Sr$_6$In$_5$Sn (No. 65) by DFT (r2SCAN) => number of electrons in occupied 5p states per Sn atom 3.7, E$_F$-referenced center of mass of the occupied Sn 5p partial DOS -1.44 eV
Sr3PdAg (P21/c) by DFT (r2SCAN) => V/N 35 Å³/atom
Y$_3$PtGa$_3$Si$_2$ (No. 189) by DFT (r2SCAN) => NN Ga–Si separation 2.68 Å, NN Pt–Ga separation 2.68 Å, NN Y–Pt separation 2.87 Å
Ba$_2$Sc$_2$O$_5$ (No. 15) by r²SCAN shifted to the HSE06 gap => refractive index in the long-wavelength limit 1.89, electronic dielectric constant 3.57, index of refraction at 589 nm 1.93, long-wavelength Δn 0.066, double refraction for 589 nm light 0.068, Abbe number (ν$_d$) 35
Sr2CoUO6 (P21/c) by r²SCAN+U shifted to the HSE06 gap => refractive index at 589 nm at 5° to the c axis 2.13, b-axis refractive index at 589 nm 2.13, principal refractive index at 589 nm (axis close to the bc-plane normal) 2.14
CaW2O6 (C2/m) by GW (G0W0@r²SCAN) => theoretical minimum vertical gap between the valence and conduction bands 1.62 eV, separation of the spin-resolved valence band edges E$_v$↑ and E$_v$↓ 3.54 eV, absolute energy difference between the majority- and minority-spin CBMs 0.12 eV, VBM quasiparticle weight Z 0.71, spectral weight of the quasiparticle peak at the CBM 0.71
C$_5$H$_{12}$ClN (No. 14) by r²SCAN+rVV10 => ⟨q$_{Bader}$⟩(C) 0.03 e, ⟨q$_{Bader}$⟩(H) 0.14 e, ⟨q$_{Bader}$⟩(N) -1.13 e, ⟨q$_{Bader}$⟩(Cl) -0.77 e
Ca$_5$InSn$_4$ (No. 123) by DFT (r2SCAN) => elastic stiffness constant C$_{11}$ 74.1 GPa, elastic stiffness constant C$_{12}$ 16.1 GPa, elastic stiffness constant C$_{13}$ 27.1 GPa, elastic stiffness constant C$_{33}$ 96.2 GPa, elastic stiffness constant C$_{44}$ 29.6 GPa, elastic stiffness constant C$_{66}$ 25.5 GPa
BiCrIrO$_6$ (No. 102), 193Ir Mössbauer resonance by DFT (r2SCAN) => chemical isomer shift of Ir relative to iridium metal -0.66 mm/s
Na2TcI8 (C2/m) by r²SCAN+rVV10 => electron effective mass in a direction tilted 16 degrees from the a axis 6.7 m0, effective mass of electrons along the crystallographic b axis 24 m0, electron mass 16° off the ab-plane normal 27 m0
AcRh2O6 (P-31m) by r²SCAN shifted to the HSE06 gap => theoretical absorption edge offset above E$_g$ 0.05 eV, threshold energy for direct absorption of 10 per micrometer 0.52 eV, α at 589 nm (direct transitions only) 4.5 per μm, maximum theoretical PV efficiency for a 0.5-micrometer-thick absorber (direct absorption only) 13.1 %
Ca$_2$PdAu$_3$Ga$_4$ (No. 115) by DFT (r2SCAN) => elastic stiffness constant C$_{11}$ 108 GPa, elastic stiffness constant C$_{12}$ 63.4 GPa, elastic stiffness constant C$_{13}$ 81.6 GPa, elastic stiffness constant C$_{33}$ 133 GPa, elastic stiffness constant C$_{44}$ 31.0 GPa, elastic stiffness constant C$_{66}$ 21.6 GPa